According to SCAN, tetragonal SrPbO2 (P4/mmm) has an E_mix (ref. SrO and PbO, both Fm-3m) of -48.58 meV atom⁻¹.